Calculated properties

| formula | system | method | remark | result |
|---|---|---|---|---|
| CH$_{3}$CH(CH$_{3}$)NCHCHNC(CH$_{3}$)CH$_{3}$ adsorbate on Ni$_{2}$Al$_{3}$(10$\bar{1}$1), Al-terminated | - | rev-vdW-DF2 | - | nearest-neighbour C_ads–Al_surf distance 2.11 Å; nearest-neighbour N_ads–Al_surf distance 1.98 Å; maximum C-C bond length within the adsorbate 1.53 Å; longest intra-adsorbate C-N bond length 1.53 Å |
| CH$_{3}$CCHC(CH$_{3}$)O on η2-CuAl(001), Al/Cu termination, axes chosen so that b < c < a | - | rev-vdW-DF2 | - | nearest-neighbour C_ads–Al_surf distance 1.97 Å; nearest-neighbour C_ads–Cu_surf distance 2.17 Å; nearest-neighbour O_ads–Al_surf distance 1.83 Å; maximum C-C bond length within the adsorbate 1.53 Å; r(C–O) within the adsorbate 1.30 Å |
| CO adsorbed on AlN(0001) with 3/4 ML F (three F per four top Al atoms) | coverage 1.00 per nm², intact | r²SCAN+rVV10 | the slab has an unscreened polarization field; a bond of the surface opens | shortest interfacial C-Al bond, adsorbate C to substrate Al 2.12 Å; largest-magnitude change in C-O bond length on adsorption (signed) -0.011 Å |
| CCHCHCC on Al/Co-terminated CoAl(110) with 13.2 preadsorbed Al atoms/nm² | 0.91 nm² cell | rev-vdW-DF2 | - | nearest-neighbour C_ads–Al_surf distance 1.97 Å; maximum C-C bond length within the adsorbate 1.44 Å; longest intra-adsorbate C-H bond length 1.10 Å |
| CH$_{3}$NCH on the (101) face of Al/Cu-terminated θ-CuAl$_{2}$ | - | rev-vdW-DF2 | - | nearest-neighbour C_ads–Al_surf distance 2.02 Å; nearest-neighbour C_ads–Cu_surf distance 2.15 Å; nearest-neighbour N_ads–Al_surf distance 1.93 Å; r(C–H) within the adsorbate 1.10 Å; longest intra-adsorbate C-N bond length 1.47 Å |
| HCHO adsorbed on Al-terminated D023-ZrAl3(110) | - | rev-vdW-DF2 | - | nearest-neighbour C_ads–Al_surf distance 2.03 Å; nearest-neighbour O_ads–Al_surf distance 1.73 Å; r(C–H) within the adsorbate 1.11 Å; r(C–O) within the adsorbate 1.43 Å |